First-principles data

With DFT-r2SCAN, we obtain for hexagonal ordered Ta0.5Nb0.5C in P-6m2, hexagonal (at 5 GPa, started as P-6m2) an electronic DOS in a window of about ±0.2 eV centered on the Fermi energy of 0.414 states/eV per atom and a mean Fermi speed of 6.369 10⁵ m/s.
With rSCAN, we obtain for hexagonal TiNbAlC in P-6m2, hexagonal (+1.6% biaxial strain in the (0001) plane) an electronic DOS in a window of about ±0.2 eV centered on the Fermi energy of 0.342 states/eV per atom.
With PW91, we obtain for tetragonal Ti2Ru4RhAl3 in P4mm, tetragonal an electronic DOS in a window of about ±0.2 eV centered on the Fermi energy of 0.470 states/eV per atom.
With SCAN, we obtain for monoclinic NbWS4 in Cm, monoclinic an electronic DOS in a window of about ±0.2 eV centered on the Fermi energy of 0.395 states/eV per atom.
Calculations on rhombohedral AuAlCl4 in R-3m, rhombohedral with r2SCAN+D3(BJ)-ATM+SOC yield an electronic DOS in a window of about ±0.2 eV centered on the Fermi energy of 0.931 states/eV per atom.
Calculations on TaMo in Cmmm (+2.4% shear strain between [100] and [010]) with DFT (LDA) yield an electronic DOS in a window of about ±0.2 eV centered on the Fermi energy of 0.639 states/eV per atom, a mean Fermi speed of 7.245 10⁵ m/s, a strain energy Es of 1.619 meV atom⁻¹ and a shearing stress (τ) of 1.347 GPa.
Calculations on trigonal TaMoSe2Te2 in P3m1, trigonal with r2SCAN+rVV10 yield an electronic DOS in a window of about ±0.2 eV centered on the Fermi energy of 0.469 states/eV per atom.
Calculations on hexagonal TaSTe in P-6m2, hexagonal with DFT (LDA) yield an electronic DOS in a window of about ±0.2 eV centered on the Fermi energy of 1.111 states/eV per atom.